Calculated properties

At the optB86b-vdW level, Zr2PCl2 (space group P-3m1) shows a formation energy from the elements of -1.73 eV per atom. At the DFT-r2SCAN level, Li3RhHg4 (space group Im-3m) shows a volume per atom of 17.0 Å^3/atom. At the DFT-HSE06 level, Hf7O10F8 (space group Pc) shows a calculated minimum direct band gap of 6.18 eV, a calculated SOC-corrected band gap of 6.15 eV, a ρ of 7.92 g cm⁻³ and a ΔE vs. competing phases of 29 meV atom⁻¹. According to r2SCAN+rVV10, HgPdCl6 (space group R-3c) has a formation energy from the elements of -0.61 eV per atom. According to DFT-r2SCAN, MgBe2N2 (space group P-3m1) has a mean longitudinal optical phonon energy ħω_LO of 104 meV, a high-frequency dielectric constant ε∞ used in the polaron model of 4.37 and a zero-frequency permittivity ε(0) used in polaron modelling of 11.6. At the r2SCAN+rVV10 level, Cs2NaBiBr6 (space group P-3m1) shows a ρ of 4.53 g cm⁻³, a ΔE vs. competing phases of 12 meV atom⁻¹ and a cohesive energy (E_coh) of 2.97 eV per atom. According to a calculation of effective masses (r2SCAN on HSE06's structure, without spin-orbit coupling), Mg6GeN2Se (space group P4/mmm) has a hole effective mass in the lightest direction of 0.08 m0, a mh* along the heaviest direction of 0.93 m0, an energy separation between the highest and second-highest valence bands at the VBM k-point of 0.64 eV, a smallest splitting between the lowest and next conduction bands near the conduction band minimum of 0.47 eV, a minimum energy spacing between the highest and second-highest valence bands near the band edge of 0.56 eV and a direction-averaged effective mass of electrons or holes, whichever is heavier (r2SCAN) of 0.20 m0. According to an optimally tuned hybrid (PBE-based), Rb3Au3P2 (space group R-3m) has an optimally tuned short-range exact-exchange fraction of 20.4 % and a ⟨r²⟩ − ⟨r⟩² of the Wannier function used for tuning of 3.78 Å².